At the DFT-HSE06 level, YPt2Ge (110) (space group Pnma) (thickness t = 7.6 Å) shows an E_vac − E_F of 4.25 eV.

According to DFT-PBEsol, InGa5Al2N4P4 (space group P1) (remark: doubtful: it relaxed to a cell whose proportions differ from the given one's by over 8%) has a volume per atom of 15.7 Å3/atom.

At the DFT-r2SCAN level, the (010) surface of Cs6AlSb3 (space group P21/m) (12.9 Å film) shows a surface energy per unit area of 0.26 J/m^2.

According to DFT-PBEsol, a lead-on-magnesium substitution (Pb_Mg) in Mg2AuZn3 (space group R-3m) (Pb doping level: 12.5%) (remark: doubtful) has an average DOS within approximately ±0.4 eV of the Fermi level of 0.284 states/eV per atom.

At the HSE06+D3(BJ) level, a sheet of La2PbI2 (space group P-3m1) (2 layers) shows a calculated energy gap of 0.54 eV.

According to DFT-HSE06, InAl2C (10-10) (space group P6_3/mmc) (thickness t = 13.5 Å) (remark: doubtful: it includes the strain energy of another functional's geometry) has a surface energy per unit area of 1.37 J/m^2.

At the DFT-r2SCAN level, Zn substituting for Pd in delta-Pd2Al3 (space group P-3m1) (1 in 18) shows an average DOS within approximately ±0.4 eV of the Fermi level of 0.215 states/eV per atom.

At the DFT-HSE06 level, a manganese-on-niobium substitution (Mn_Nb) in TaNbC2 (space group P-6m2) (1-in-8 replacement) shows an average DOS within approximately ±0.4 eV of the Fermi level of 0.255 states/eV per atom, a spin polarization around the Fermi energy of -4.32 %, a total spin moment per cell of 4.913 μB and a maximum spin magnetic moment on a single atom of 3.905 μB.

At the DFT-r2SCAN level, Cu2ZnAlTe4 (space group Fmm2) shows an average DOS within approximately ±0.4 eV of the Fermi level of 0.445 states/eV per atom.

According to MS-B86bl, a neutral gold vacancy defect (Vac_Au) in AuAg3 (space group C2/m) (calculated in a cell of 36 atoms) has an average DOS within approximately ±0.4 eV of the Fermi level of 0.269 states/eV per atom.

At the DFT-r2SCAN level, a neutral strontium vacancy defect (Vac_Sr) in strontium gallate (space group I-42d) (28-atom supercell, elemental reference states) shows a formation energy E_f of 9.66 eV.

At the DFT-HSE06 level, K2NaBi (10-10) (space group P6_3/mmc) (thickness t = 4.9 Å) shows a calculated energy gap of 0.41 eV.

At the DFT-PBEsol level, Cs2RbCrF6 (space group Fm-3m) shows a K_0 of 37 GPa.

According to AM05, the (11-20) surface of BaSrMgPd (space group R3m) (4.6 Å film) has an E_vac − E_F of 1.44 eV.

According to r2SCAN+SOC, the (11-20) surface of IrAg2CuAl4 (space group P3m1) (8.4 Å film) (remark: doubtful: the cells may differ in a second way, such as a distortion that only some of them made, so their differences needn't come from the stated change) has an E_vac − E_F of 4.51 eV.

At the PET-MAD-S 1.6 (machine-learned potential) level, a boron-on-carbon substitution (B_C) (site 1 of 3) in Nb6C3N (space group R3) (1-in-12 replacement) shows an energy of substitution of 0.35 eV.

According to PET-OMAD-S (machine-learned potential), YNiGe3 (100) (space group Cmmm) (thickness t = 6.1 Å) has a surface energy per unit area of 1.26 J/m^2.

According to DFT (LDA), a titanium-on-vanadium substitution (Ti_V) in VRh3 (space group Pm-3m) (Ti doping level: 25%) has an average DOS within approximately ±0.4 eV of the Fermi level of 0.737 states/eV per atom.

According to DFT-r2SCAN, Ru5Co3Ge2Si6 (space group P4mm) (remark: doubtful) has an elastic constant C44 of 69.35 GPa and a Hill-averaged Poisson ratio of 0.336.

At the DFT-PBEsol level, TiSi2C3 (11-20) (space group P3m1) (thickness t = 6.3 Å) shows a calculated direct band gap of 0.911 eV.

At the rVV10 level, a 2D slab of Hf3S2SeTe3 (space group R3) (4 monolayers) shows a cleavage energy E_cl of 0.41 J/m^2.

At the DFT-r2SCAN level, AgCu2 (11-20) (space group P-3m1) (thickness t = 5.4 Å) shows an E_vac − E_F of 4.22 eV.

According to DFT-HSE06, a chlorine-on-sulfur substitution (Cl_S) in Li2CuAsS4 (space group I-42m) (1-in-20 replacement) has an energy of substitution of -0.39 eV.

At the SevenNet-l3i5 (machine-learned potential) level, MgNi4Ga3 (space group R-3m) shows an elastic constant C44 of 15.29 GPa, a Hill-averaged Poisson ratio of 0.437, a longitudinal sound velocity v_l (polycrystalline) of 4.588 km s⁻¹, a transverse acoustic velocity v_T in polycrystalline form of 1.539 km s⁻¹ and an elastic-constant Debye temperature T_D of 223.6 K.